Crystal	Symmetry	Functional	Nanoparticle formation energy ΔEf at a size of 5 nm, using slab models relaxed only with a machine-learned interatomic potential [eV per atom]
tetragonal Sb₂SrZn	No. 139	r2SCAN+rVV10, with faces that a learned potential relaxed and DFT didn't	-0.546